Computed values

Compound	Symmetry	System	Theory	Result
CuScS₂	I-42d	on the lattice of CuInS2	PET-OMAD-S+D3(BJ) (machine-learned potential)	lowest zone-centre optic mode frequency (negative when imaginary) 75.13 cm^-1
ordered Mg₀.₅Hg₀.₅Se	P3m1	-	PET-MAD-S 1.6 (machine-learned potential)	lowest zone-centre optic mode frequency (negative when imaginary) 24.52 cm^-1
GaAl2BN4	Pm	-	DFT (PBEsol)	lowest zone-centre optic mode frequency (negative when imaginary) 189.8 cm^-1; mean electronic dielectric constant ε∞ 5.101; n∞ (orientational average) 2.259
ordered Sb₂Te₂Se₀.₅S₀.₅	P2/m	-	DFT-LDA	lowest zone-centre optic mode frequency (negative when imaginary) 48.32 cm^-1
WP₂	C2/m	-	DFT (PBEsol)	lowest zone-centre optic mode frequency (negative when imaginary) 140.3 cm^-1
KScTe₂	R-3m	-	SevenNet-0+D3(BJ) (machine-learned potential)	lowest zone-centre optic mode frequency (negative when imaginary) 77.36 cm^-1
CrB-type YGe	Cmcm	+1.6% biaxial strain in the (001) plane	vdW-DF3-opt1	lowest zone-centre optic mode frequency (negative when imaginary) 101.5 cm^-1
In₂S₂Se	Imm2	-	DFT (PBEsol)	lowest zone-centre optic mode frequency (negative when imaginary) 10.73 cm^-1